CdNi4Yb (No. 216), under biaxial strain of -3% in the (111) plane
functional: r²SCAN
remark: doubtful: two programs disagree under PBEsol
maximum first-shell Yb–neighbour separation r_max: 3.024 Å